Mn$_4$PbSi$_3$Sr$_2$ in Amm2, cell parameters taken from Sr$_2$Mn$_4$Si$_3$Ge by DFT-HSE06 -> density of states within about 0.2 eV of the Fermi energy 0.393 states/eV per atom, spin polarization P close to the Fermi level 0.89 %, maximum site-projected spin moment 3.537 μB
AgSc$_4$Zr in P4/mmm, +2.4% (001) biaxial strain by DFT-PBEsol -> density of states within about 0.2 eV of the Fermi energy 1.501 states/eV per atom, strain energy 5.536 meV/atom, average in-plane stress (tensile positive) 1.732 GPa